Simulation summary

Formula & Space group & Case & Theory & Result \\
\hline
Ca$_{3}$SSi & #156 & - & PBEsol & formation energy -0.82 eV/atom \\
CPbSnTa & #160 & - & LDA & cell volume per atom 20.6 Å³ per atom \\
A15 Mo3Al & Pm-3n & - & r2SCAN & near-Fermi-level density of states (DOS, window half-width ≈ 0.2 eV) 0.447 states/eV per atom \\
MoO$_{5}$W & #107 & - & PBE & formation energy -1.89 eV/atom \\
InN$_{4}$Sc$_{3}$ & #221 & - & SevenNet-0 (machine-learned potential) & formation energy -1.42 eV/atom \\
MoS$_{8}$W$_{3}$ & #44 & under biaxial strain of -2% in the (010) plane & GFN1-xTB (tight binding) & cell volume per atom 16.6 Å³ per atom \\
Bi$_{3}$SbTe$_{6}$ & #160 & under biaxial strain of -0.5% in the (0001) plane & rev-vdW-DF2 & energy relative to the unstrained structure 0.393 meV per atom; mean in-plane normal stress in the tension-positive convention -0.290 GPa \\
CoPtRuSi$_{6}$ & #44 & - & PBE & near-Fermi-level density of states (DOS, window half-width ≈ 0.2 eV) 0.215 states/eV per atom \\